Computed values

Ni4BaO8 (space group R-3m)
functional: LDA
density of states within about 0.4 eV of the Fermi level: 0.644 states/eV per atom
spin polarisation near the Fermi level: 38.10 %
largest spin moment on one atom: 1.009 μB

CoMnB2 (space group Pmc21), (010)-oriented surface, 4.0 Å thick film
functional: r2SCAN
work function: 4.54 eV

Sn2AuCu2Ag (space group Cmcm), (010)-oriented surface, 6.3 Å thick film
functional: HISS
density of states within about 0.2 eV of the Fermi level: 0.249 states/eV per atom

InAgSeSO8 (space group Cm)
functional: MS2
calculated band gap: 1.72 eV

hexagonal YH3O3, (10-10)-oriented surface, 10.8 Å thick film
functional: LDA
remark: doubtful: the cell isn't fully relaxed
electron affinity: 1.81 eV

ordered Ba0.5Sr0.5Hg2 (space group F-43m)
functional: rMS-RPBEl
remark: doubtful: it includes the strain energy of another functional's geometry
formation energy: -0.44 eV/atom

In5Ti2 (space group P4/mbm), (100)-oriented surface, 5.0 Å thick film
functional: HSEsol
work function: 4.01 eV

IrLi2Si3 (space group P63/mmc), neutral nitrogen interstitial, simulation box of 36 atoms
functional: PBEsol
density of states within about 0.4 eV of the Fermi level: 0.272 states/eV per atom

WTaGe (space group P-62m)
functional: HSE06
remark: doubtful: it includes the strain energy of another functional's geometry
formation energy: -0.21 eV/atom

CuAuSr2 (space group P21/m), (010)-oriented surface, 6.7 Å thick film
functional: HSE06
remark: doubtful: it includes the strain energy of another functional's geometry
surface energy: 0.57 J/m2

AgBGeO4 (space group I-4)
functional: optB86b-vdW
remark: doubtful
hole mass (harmonic mean over directions): 3.204 m_e

V2La3N6 (space group I4/mmm), (101)-oriented surface, 3.8 Å thick film
functional: HSE06
density of states within about 0.2 eV of the Fermi level: 0.275 states/eV per atom

CuRbO2 (space group C2/c), (100)-oriented surface, 15.9 Å thick film
functional: HSEsol
calculated band gap: 2.18 eV

AlGa2InO6 (space group R-3), neutral aluminum vacancy defect, simulation box of 40 atoms
functional: PBEsol
calculated widest gap near the Fermi level: 2.545 eV
calculated gap between filled and empty levels: 0.000 eV

InCu8 (space group I4/mmm)
functional: PET-OMat-S (machine-learned potential)
bulk modulus: 126 GPa

NbS (niobium(II) sulfide) (space group P3m1), niobium-site scandium, 1 out of 18
functional: r2SCAN
substitution energy: -2.10 eV

NbLaCa2O6 (space group Pc), niobium-site hafnium, 1 out of 4
functional: PBEsol
net spin moment of the cell: 0.999 μB
largest spin moment on one atom: 0.106 μB

ZnAu2At4 (space group P-42m), gold-site platinum, 1 out of 8
functional: PBEsol
substitution energy: 1.25 eV

Ag2PtY (space group I4/mmm)
functional: r2SCAN-L
calculated band gap: 0.00 eV

Al6BAs7 (space group R3m), neutral As vacancy (site 4 of 7), 56-atom cell, from the pure elements
functional: HSE06
remark: doubtful: it includes the strain energy of another functional's geometry
formation energy: 4.18 eV

Cu4Nb4TaSi4 (space group I4/m), neutral niobium vacancy defect, 26-atom supercell, referenced to the pure elements
functional: LDA
remark: doubtful: it includes the strain energy of another functional's geometry
formation energy: 3.98 eV

ordered InP0.5Sb0.5 (space group P21/m)
functional: WC
calculated band gap: 0.00 eV

Sr3SiO5 (strontium oxyorthosilicate) (space group P4/ncc), strontium-site magnesium (6-fold site), 1 out of 12
functional: MS-PBEl
remark: doubtful: it includes the strain energy of another functional's geometry
substitution energy: 1.26 eV

SnAg2Y2 (space group P4/mbm), (100)-oriented surface, 7.6 Å thick film
functional: PBEsol
surface energy: 1.17 J/m2